DD-RSH-CAM gives $\mathrm{P_{i}}$ in 4H-silicon carbide (remark: a lower state may be missing; a further charge may be stable; this method missed its lab check) an upper limit of the stable charge-state range of 3 e and a q$_{min}$ (lowest stable charge state) of -1 e. LAK ΔSCF on r²SCAN geometries predicts that an O atom (of a hydroxyl; neighbours Ga at 1.88 Å (which has 4 O), Zn at 2.28 Å (5 O), In at 2.31 Å (3 O); H at 1.021 Å; 1.02 Å from the defect) at interstitial H (charge -1; as a hydroxyl; nearest metals Ga at 2.3 Å, Ga at 2.5 Å, Zn at 2.8 Å, In at 2.9 Å and In at 3.0 Å) in InGaZnO$_4$ (amorphous) (remark: a learned potential made the glass; it may ionize in a larger cell; metals trap two of the electrons, and in HSE06 such forms are almost never as stable as charge +1; includes a lasting rearrangement of the glass; without the cell's charged background, about 0.2 eV higher per unit of positive charge) has an O 1s chemical shift in binding energy, referenced to the average of all O sites in the defect-free film of 1.16 eV. hybrid DFT (HSE06) predicts that the $\mathrm{Fe_{i}}$–$\mathrm{In_{Si}}$ complex in diamond cubic silicon (charge +1, spin 2, about Cs symmetry, nucleus: Si with 4 Si at 2.36 to 2.41 Å and 1 Fe at 2.83 Å, 2.83 Å from the atom with the most spin) (remark: the isotropic part lacks core polarization) has an eigenvalue of A(²⁹Si) closest to zero of -4.54 MHz, an intermediate-magnitude principal value of the ²⁹Si hyperfine tensor of -6.08 MHz and a ²⁹Si A-tensor eigenvalue of greatest magnitude of -6.54 MHz. HISS predicts that interstitial O in α-quartz SiO2 (space group P3221) (net spin 1 μB at charge -1 and 0 μB at charge -2, in a metastable form at charge -1) (remark: this method missed its lab check) has a trap level E$_t$ − E$_v$ (-/2-) of 5.07 eV and a trap depth E$_c$ − E$_t$ (-/2-) of 3.90 eV.